First-principles data

Calculations on the band of the torsion of CH3 bonded to N (mixed with the antisymmetric Hf-N stretch of N bonded to two C and Hf; rock of CH3 bonded to N; one mode per cell) at the reacting site before the step O-H* + O-Hf(C5H5)(NMe2)2* → (O)2Hf(C5H5)(NMe2)* + HNMe2 (earlier: HfCp(NMe2)3 binds at O-H and loses NMe2 as HNMe2) on a-SiO2 terminated by OH at an areal density of 4.1 nm⁻² (supercell cross-section 1.5 nm²) with DFT (PBEsol) (remark: such values missed their lab check in r2SCAN+rVV10; one small patch, and a learned potential made the glass) yield a vibrational frequency in the harmonic approximation of 315 1/cm.